Calculated properties

At the optB88-vdW//r2SCAN+rVV10 level, the reaction Ta(NMe2)5 → C10H29N5Ta* + H* (by C-H scission; Ta(NMe2)5 = pentakis(dimethylamido)tantalum) at a full inhibitor layer of acetic acid (bound by AcOH → C2H3O2* + ½ H2; 7.6 per nm²), less one molecule per cell, on bare ruthenium(0001) (supercell area of 1.57 nm²) (remark: not checked against measurements; a product has no bond to the surface, and might desorb) shows a reaction energy (from the separated reactants to the adsorbed products) of 0.08 eV. At the r2SCAN+rVV10 level, the reaction O-H* + MoOCl4 → O-MoOCl3* + HCl on amorphous MoO3 with 4.1 OH per nm² (a model of molybdenum's native oxide) (1.46 nm² cell) (remark: not checked against measurements; one patch of a glass that a learned potential made) shows a reaction energy (from the separated reactants to the separated products) of -0.13 eV. According to rev-vdW-DF2//r2SCAN+rVV10, the reaction C4H7O* + H2 → butanal + H* at a full inhibitor layer of butanal (bound by butanal → C4H7O* + ½ H2; 5.9 per nm²) on bare molybdenum(110) (supercell area of 1.54 nm²) (remark: r2SCAN+rVV10 missed its lab check on layers' densities and losses; the reference surface relaxed to a lower form) has a reaction energy (from the separated reactants to the adsorbed products) of -0.73 eV, a reaction energy (from the separated reactants to the separated products) of 0.86 eV and a desorption energy of the gaseous product of 1.59 eV. According to ωB97M-V//r2SCAN+rVV10, the reaction Hacac → acac* + H* (by O-H scission; Hacac = acetylacetone (enol)) on W native oxide, modeled as a-WO₃ with 4.1 OH/nm² (supercell area of 1.46 nm²) (remark: not checked against measurements; one patch of a glass that a learned potential made) has a reaction energy (from the separated reactants to the adsorbed products) of -1.26 eV. At the rev-vdW-DF2//r2SCAN+rVV10 level, the reaction O-H* + TiCl4 → O-TiCl3* + HCl at a full inhibitor layer of bis(dimethylamino)dimethylsilane (bound by SiMe2(NMe2)2 + H* → SiC4H12N* + C2H7N; 2.1 per nm²), less one molecule per cell, on non-crystalline SiO₂ with 4.1 surface OH groups per square nanometer (supercell area of 1.45 nm²) (remark: not checked against measurements; one patch of a glass that a learned potential made; the reference layer relaxed to a lower form; the slab has a lower form) shows a reaction energy (from the separated reactants to the adsorbed products) of 0.06 eV and a reaction energy (from the separated reactants to the separated products) of 0.27 eV. At the rev-vdW-DF2//r2SCAN+rVV10 level, the reaction O-H* + HfCpCl3 → O-HfCl3* + CpH (HfCpCl3 = trichloro(cyclopentadienyl)hafnium) at a full inhibitor layer of bis(dimethylamino)dimethylsilane (bound by SiMe2(NMe2)2 + H* → SiC4H12N* + C2H7N; 1.7 per nm²), less one molecule per cell, on non-crystalline HfO₂ with 6.7 surface OH groups per square nanometer (supercell area of 1.19 nm²) (remark: not checked against measurements; includes a rearrangement of the surface; one patch of a glass that a learned potential made; other bonds change too) shows a reaction energy (from the separated reactants to the adsorbed products) of -1.20 eV. According to rev-vdW-DF2//r2SCAN+rVV10, the reaction GeH4(g) + H* → GeH3* + H2(g) (exchange with a surface group; the molecule's Ge atom gives one of its own H atoms to the leaving group, and takes the surface's) at a surface Si atom on H-covered Si0.75Ge0.25(001)-2×1, strained to the lattice of Si (−1.0%) (2.36 nm² cell) (remark: not checked against measurements; one random arrangement of the alloy; other bonds change too) has a reaction energy (from the separated reactants to the separated products) of -0.34 eV, a reaction energy (from the separated reactants to the adsorbed products, before desorption) of -0.38 eV and a desorption energy of the gaseous product of 0.04 eV. At the r2SCAN+rVV10//rev-vdW-DF2 level, the reaction Ir(CH2CHCH2)2* → Ir(CH2CHCH2)(CH2CCH2)* + H* on Ir(211) (remark: this method puts whole depositions too far uphill) shows a reaction energy (each species adsorbed separately) of -0.50 eV.